Q: What does ωB97M-V//ωB97X-D3(BJ) give for the gas-phase dissociation SnMeF2⁻ → SnMeF + F⁻ (remark: not checked against measurements)?
A: The ΔE of dissociation at 0 K is 3.09 eV.

Q: What does ωB97M-V//ωB97X-D3(BJ) give for the gas-phase ion-pair formation e⁻ + BMe2(StBu) → BMe2⁺ + StBu⁻ + e⁻ (remark: not checked against measurements)?
A: The thermodynamic threshold energy at 0 K is 8.37 eV.

Task: estimate the PBEsol on HSE06 geometries result for interstitial N next to interstitial O in 4H-SiC in P63mc (4H polytype, charge 0, spin 1/2, about Cs symmetry, nucleus: C with 1 N at 1.35 Å, 1 O at 1.36 Å and 2 Si at 1.89 Å, 1.35 Å from the atom with the most spin) (remark: this charge is never the stable one).
Answer: isotropic ¹³C hyperfine coupling constant -7.18 MHz, dipolar part of the ¹³C hyperfine interaction, (A∥ − A_iso)/2 18.5 MHz and net spin within the atom's Voronoi cell 0.151 electrons

Q: What does detailed balance with unit sticking on rev-vdW-DF2 give for dmbd adsorbed on Ru(10-15) (dmbd: 2,3-dimethylbutadiene) (remark: this method missed its lab check on binding energies)?
A: The log10 of the desorption rate constant in s⁻¹ at 200 °C is -15.5, the log10 of the desorption rate constant in s⁻¹ at 300 °C is -9.7 and the log10 of the desorption rate constant in s⁻¹ at 400 °C is -5.6.

Task: estimate the LAK on r2SCAN geometries result for an In atom (neighbours O at 2.10, 2.21, 2.28, 2.37 and 2.45 Å; H at 1.84 Å; nearest metal In at 3.12 Å; 1.84 Å from the defect) at interstitial H (charge -1; as H on metal; nearest metals In at 1.8 Å, Zn at 1.9 Å, In at 2.5 Å, In at 2.8 Å and Zn at 2.8 Å) in amorphous In-Zn-O with In:Zn = 1:1 (remark: such values missed their lab check, which had only other elements; a learned potential made the glass; usually not the lowest form at this charge; the sign means little, as η is near 1).
Answer: ¹¹⁵In C_Q -326 MHz and asymmetry η_Q of the quadrupole coupling tensor 0.96

Task: estimate the ωB97X-D3(BJ) result for gaseous HfEt(NMe2)2⁻ (singlet, anion of: bis(dimethylamido)(ethyl)hafnium) (remark: more diffuse functions might bind the anion more).
Answer: zero point energy (ZPE) 6.096 eV

Q: What does r2SCAN+rVV10 give for a free-standing (210) film of 3 cation layers cut from antipolar orthorhombic (Pbca) Hf0.5Zr0.5O2 (indexed on a 10.0 × 5.2 × 5.1 Å cell, Hf and Zr in alternate planes, bare) (remark: this method missed its lab check; it may have no barrier to the lower form; only metastable)?
A: The relative change in interlayer spacing from the bulk value for cation layers 1 and 2 (layer 1 at the surface, mean of the two faces) is -6.6 %.

Q: What does DD-r2SCAN give for the complex formed by F at the O position and the O vacancy in monoclinic hafnia (O sites: CN = 4 to Hf, d_avg = 2.20 Å, and CN = 3 to Hf, d_avg = 2.08 Å, M = 0 μB (q = -1), 1 μB (q = -2)) (remark: a lower electronic state was found; such values missed their lab check)?
A: The reorganization energy in charge state -1, from the optimized geometry of charge state -2 is 0.88 eV, the Huang-Rhys parameter for charge state -1, from the relaxed geometry of charge state -2 is 26, the ħΩ (charge -1, -1/-2 configuration coordinate) is 26 meV and the ħΩ (charge -2, -1/-2 configuration coordinate) is 26 meV.

Task: estimate the r²SCAN result for a substitutional fluorine impurity (F_O) in amorphous In-Ga-Zn-O of composition In:Ga:Zn = 2:1:2 (Fermi energy set to the CBM, with respect to ½F2 and ½O2) (remark: a learned potential made the glass; not checked against measurements; some sites trap no further electrons).
Answer: site-to-site standard deviation of the formation energy in charge state +1 0.31 eV

Task: estimate the optB88-vdW on rev-vdW-DF2 geometries result for an ordered monolayer of the alcohol C12H26O (R-OH → RO* + ½ H2, R = dodecyl) on (110) face of bare molybdenum (coverage 3.58 molecules nm⁻², 1 per surface cell) (remark: not checked against measurements).
Answer: per-molecule reaction energy ΔE_r (from the uncoated surface and gaseous reactant, ΔE_r < 0 favorable) -3.10 eV

Q: What does r2SCAN-D4//ωB97X-D3(BJ) give for electron-impact dissociative attachment of MoO(OH) gas forming Mo(OH) and O⁻ (remark: not checked against measurements)?
A: The thermodynamic threshold energy at 0 K is 5.19 eV.

Q: What does LAK on r2SCAN geometries give for an O atom (bonded to 4 Zn; 2.95 Å from the defect) at interstitial H (charge -1; as H on metal; nearest metals Zn at 1.7 Å, Zn at 2.0 Å, Zn at 2.2 Å, Zn at 3.0 Å and Ga at 3.2 Å) in amorphous Ga-Zn-O with Ga:Zn = 1:5 (remark: such values missed their lab check; a learned potential made the glass; usually not the lowest form at this charge)?
A: The ¹⁷O quadrupole coupling C_Q (eQV_zz/h) is 2.22 MHz.

Q: What does RPBE + Boltzmann transport give for HfNi2Si2 in I4/mmm, no. 139 (remark: the same calculation in r2SCAN missed its lab check)?
A: The a-axis phonon-limited resistivity at 673 K is 40.6 μΩ cm, the c-axis phonon-limited resistivity at 673 K is 21.9 μΩ cm and the direction-averaged phonon-limited resistivity at 673 K is 31.6 μΩ cm.

Task: estimate the optB88-vdW//rev-vdW-DF2 result for Cu(hfac)2 adsorbed on Al-terminated θ-CuAl2(001) precovered with 1.1 hfac per nm² (1.83 nm² cell, hfac: hexafluoroacetylacetonate) (remark: the same calculation in rev-vdW-DF2 missed its lab check on clean surfaces; the surface itself rearranges; the layer rearranges into a higher form than its reference, and a lower one may exist).
Answer: E_ads (negative if bound) -6.36 eV

Q: What does rev-vdW-DF2 give for atomic O on the Al/Co-terminated CoAl(110) surface (the most weakly bound atom of an adsorbed layer of 10.3 O atoms/nm² (7 per cell), with the others left on the surface, most stable site) (remark: magnetic, but relaxed without spin)?
A: The vertical offset of O above the highest atoms of the clean substrate is 1.05 Å, the distance from the oxygen atom to its nearest aluminum neighbor is 1.78 Å, the distance from the oxygen atom to its nearest cobalt neighbor is 2.02 Å, the distance d_O–O to the nearest neighbouring O of the overlayer is 2.95 Å and the O Bader charge is -1.41 e.

Task: estimate the rev-vdW-DF2 result for the band of the S-H stretch of SH2 bonded to Zn (the 5th highest in wavenumber of 6 such; one mode per cell) on H2S-covered zinc-blende ZnS(110) (one molecule per topmost Zn, degree of dissociation into SH and H equal to 1/3) (1.2 nm² per periodic cell).
Answer: wave number (harmonic) 2164 cm^-1

Q: What does r2SCAN-D4/SMD//B3LYP-D4 with 12 explicit outer waters give for the aqueous equilibrium [B(OH)4]⁻ + C2H5NO2 ⇌ [B(C2H4NO2)(OH)3]⁻ + H2O (ligand, in any protonation state: glycinate) (remark: not checked against measurements, and ωB97M-V/SMD's mean absolute error on binding constants is 1.8 log units)?
A: The log K_eq at 25 °C is -3.7.

Q: What does rev-vdW-DF2 give for the band of the bend of SiH bonded to three Si (the higher in wavenumber of 2 such; one mode per cell) at the reacting site after the step BH3(g) → BH2* + H* (at the two atoms of one dimer (bare Si and bare Si)) on clean Si(001)-(2×1) surface (2.4 nm² per periodic cell) (remark: the product may have lower forms)?
A: The wave number (harmonic) is 594 cm^-1.

Q: What does HSE06 ΔSCF on r2SCAN+rVV10 geometries give for a C atom (bonded to H, N and 2 C; one of 4 alike) of gaseous bis(N,N'-diisopropylacetamidinato)magnesium (Mg(iPr-amd)2) (isolated molecular species) (remark: its lab check passed, but lacked some of these elements)?
A: The carbon 1s ionisation energy referred to the vacuum level and calibrated against one measured line is 290.92 eV and the C 1s XPS peak shift in binding energy, referenced to C with 4 bonded H neighbours in CH4 vapour is 0.08 eV.

Task: estimate the r2SCAN+rVV10//rev-vdW-DF2 result for the reaction Hacac* → acac* + H* on Ru/Si-terminated CsCl-type RuSi(110) (Hacac: acetylacetone (enol), acac: acetylacetonate) (remark: the same calculation in rev-vdW-DF2 missed its lab check).
Answer: transition-state energy relative to the adsorbed reactant 0.71 eV and apparent activation energy relative to the gas-phase reactant -0.23 eV

Task: estimate the r2SCAN+rVV10 on r2SCAN geometries result for cleavage on the (311) plane of MgO in Fm-3m (with a stepped cut in a cell of 5.14 × 5.93 Å at 107°) (remark: not checked against measurements; may depend on the slab's thickness).
Answer: Griffith work of fracture after relaxation (both fracture surfaces together, lowest-energy structure identified by r2SCAN) 5.01 J/m²

Task: estimate the r2SCAN on HSE06 geometries result for Zn on In's site in InGaZnO4 in P2/m (Ga and Zn ordered in rows, charge +1, spin 1, on the In site with 6 O at a mean 2.19 Å, about Cs symmetry, nucleus: Ga with 5 O at 1.87 to 2.16 Å, 3.92 Å from the atom with the most spin) (remark: the isotropic part lacks core polarization; in a test radical the isotropic part was over 25% off the all-electron value).
Answer: Fermi contact term for ⁶⁹Ga -9.38 MHz and dipolar hyperfine coupling T(⁶⁹Ga) (A∥ = A_iso + 2T) -0.13 MHz

Q: What does rev-vdW-DF2 give for the dissociation of adsorbed BO into adsorbed B and O on Si-terminated tetragonal WSi2(112) (remark: this method missed its lab check; the surface itself rearranges; a lower path, on which other bonds change too, may exist; the barrier may be too low, as DFT didn't follow the whole path)?
A: The transition-state energy relative to the adsorbed reactant is 1.68 eV.

Task: estimate the rev-vdW-DF2 result for the reaction CH3C(C)O* → CH3CC* + O* on Al-terminated RuAl(100) (remark: this method missed its lab check).
Answer: transition-state energy relative to the adsorbed reactant 1.47 eV